monoclinic C20H22O6 (No. 5) | r2SCAN+rVV10 | incompressibility: 15 GPa